First-principles data

compound; symmetry; functional; result
K2Bi4S7; C2/c; PET-OMAD-S (machine-learned potential); bulk modulus B 20 GPa
trigonal ordered Cd₀.₅Hg₀.₅Te; P3m1; DFT-PBEsol; mean atomic volume 35.4 Å^3/atom